First-principles data

With HSE06, we obtain for a Ni$_2$PtCo$_2$(110) slab [I4/mmm, #139] (3.6 Å thick film) (remark: doubtful: it includes the strain energy of another functional's geometry) a surface energy γ of 1.47 J m-2.
With r2SCAN, we obtain for a neutral Ni vacancy (site 3 of 3) in Ca4Ni3Bi8 [P-4m2] (30-atom cell) a mean outward relaxation of the nearest neighbours around the defect of -0.360 Å and a maximum change in position of a host atom of 0.443 Å.
With PBEsol, we obtain for Ir4Bi3SbSe4 [R3] a heat of formation of -0.32 eV per atom.
With rMS-RPBEl, we obtain for rock-salt ThC [Fm-3m] a near-Fermi-level density of states (DOS, window half-width ≈ 0.2 eV) of 0.445 states/eV per atom and a mean magnitude of the group velocity on the Fermi surface of 4.136 10⁵ m/s.
Calculations on a neutral O vacancy (site 3 of 3) in K2CO3 [P21/c] (24-atom cell, from the pure elements) with PBEsol+D3 (remark: doubtful: it includes the strain energy of another functional's geometry) yield a formation energy E$_f$ of 5.18 eV.
With TM, we obtain for Pt$_3$V [P6$_3$/mmc, #194] a magnetic moment per atom of 0.25 μB/atom. In experiments on Pt3V (Cu3Au type, Pm-3m), the saturation moment per atom is 0.0253 μB (atomically ordered).
With WC, we obtain for the point defect Si$_{i}^{0}$ in Si$_5$C [P2/m, #10] (supercell of 24 atoms, under carbon-rich conditions) (remark: doubtful: it includes the strain energy of another functional's geometry) a formation energy E$_f$ of 1.57 eV.
With mTASK, we obtain for a (100) film of AlB2P2As (about 9 Å thick (on the ordered crystal's own axes)) (remark: doubtful) a work function of 4.64 eV.
Calculations on the point defect Sc$_{Rh}^{0}$ in RhRuNbSc [F$\bar{4}$3m, #216] (vs. pure elements, 32 atoms/cell) with r2SCAN yield a formation energy E$_f$ of 1.81 eV.
With r2SCAN, we obtain for a Cu$_4$Ca$_3$Sr(11$\bar{2}$0) slab [P3m1, #156] (4.2 Å thick film) a surface energy γ of 0.77 J m-2.
Calculations on a scandium monoselenide(11$\bar{2}$0) slab [P$\bar{6}$m2, #187] (5.4 Å thick film) with HSE06 yield a work function of 3.11 eV.
With r²SCAN+D3(BJ)-ATM, we obtain for the point defect Ta$_{Hf}$ in K2PtCl6-type rubidium hafnium chloride (1/4 substitution) a substitution energy E$_{sub}$ of 3.52 eV.
Calculations on Cs$_4$HClBr$_2$ [P2/m, #10] with DD-r²SCANH yield a calculated largest eigenvalue gap in the neighborhood of the Fermi level of 6.024 eV and a calculated energy separation between the highest filled and lowest empty states of 6.024 eV.
With LDA, we obtain for the point defect N$_{i}^{0}$ in Ti$_2$HfMg$_3$N$_6$ [C2/m, #12] (48 atoms/cell) a net spin magnetic moment per cell of 1 μB and a largest atomic spin magnetic moment of 0.340 μB.
With LDA, we obtain for the point defect Sn$_{Sb}$ (next to 4 In) in Ga$_3$In$_3$As$_4$Sb$_2$ [Pmm2, #25] (1/4 substitution) a calculated energy separation between the highest filled and lowest empty states of 0.000 eV.
Calculations on the point defect Vac$_{La}^{0}$ in ScLa$_3$Sr$_3$Se$_8$ [R$\bar{3}$m, #166] (vs. pure elements, 30 atoms/cell) with AM05 (remark: doubtful: it includes the strain energy of another functional's geometry) yield a formation energy E$_f$ of 2.75 eV.
Calculations on Pd$_6$Ge$_2$Sb [P31m, #157] with r2SCAN yield a near-Fermi-level density of states (DOS, window half-width ≈ 0.4 eV) of 0.222 states/eV per atom.
With HSE06, we obtain for MgPb$_2$F$_6$ [Fmmm, #69] a calculated energy gap of 6.14 eV.
With SevenNet-0 (machine-learned potential), we obtain for the point defect Vac$_{Pd}^{0}$ in Zn$_9$PdRh$_2$ [P4/mmm, #123] (vs. pure elements, 48 atoms/cell) a formation energy E$_f$ of 1.49 eV.
Calculations on an In$_2$ScN$_3$(10$\bar{1}$0) slab [P$\bar{3}$m1, #164] (8.5 Å thick film) with r2SCAN yield a calculated energy gap of 0.00 eV.
With BEEF-vdW, we obtain for Hf2CuGe [P21/m] (remark: doubtful: it includes the strain energy of another functional's geometry) a heat of formation of -0.40 eV per atom.
Calculations on a Ni$_2$ScLaSi$_2$(11$\bar{2}$0) slab [P$\bar{3}$m1, #164] (6.2 Å thick film) with PBEsol yield a work function of 3.80 eV.
Calculations on a Sc$_5$As$_4$Se(010) slab [Immm, #71] (8.1 Å thick film) with BEEF-vdW yield a work function of 3.94 eV.
Calculations on Al$_4$InSb$_5$ [Imm2, #44] with r2SCAN yield a unit-cell edge length a of 4.424 Å, a lattice parameter b of 22.11 Å, a c of 6.251 Å, a mass density of 4.516 g/cc, a mean nearest-neighbour (NN) spacing of 2.688 Å and a mean interatomic distance between aluminum and its 4 nearest neighbouring atoms of 2.683 Å.
With r²SCAN+D3(BJ), we obtain for the point defect Vac$_{Sb}^{0}$ (site 1 of 6) in Ga$_2$In$_5$AsSb$_6$ [Cm, #8] (vs. pure elements, 42 atoms/cell) (remark: doubtful) a formation energy E$_f$ of 2.27 eV.
Calculations on the point defect In$_{Ge}$ (next to 3 Ge, 5 Mo and 2 Si) in Mo$_3$Ge$_4$Si$_2$ [C2/m, #12] (1/12 substitution) with HSE06 yield a near-Fermi-level density of states (DOS, window half-width ≈ 0.4 eV) of 0.196 states/eV per atom.
Calculations on the (110) surface of Hf3Zn2In [P4/mmm] (8.5 Å film) with PET-OMat-S (machine-learned potential) yield a surface energy γ of 1.45 J m-2.
With LDA, we obtain for Sc$_4$PbBa$_2$O$_9$ [R$\bar{3}$m, #166] a hole conductivity effective mass (directional harmonic mean) of 1.293 m_0.
With LDA, we obtain for a ScLa$_2$Te$_2$S$_2$(100) slab [I4/mmm, #139] (7.2 Å thick film) a work function of 3.55 eV.
Calculations on Mn$_9$Si$_2$Ge [P$\bar{3}$m1, #164] with HSE06 yield a magnetic moment per atom of 3.22 μB/atom.
Calculations on IrPTe [P2$_1$/c, #14] with TPSS yield an electron effective mass of 0.83 m_0.
Calculations on the point defect Sb$_{Se}^{0}$ in Cu$_2$AgSbSe$_4$ [I$\bar{4}$2m, #121] (32 atoms/cell) with PBEsol yield a near-Fermi-level density of states (DOS, window half-width ≈ 0.4 eV) of 0.359 states/eV per atom.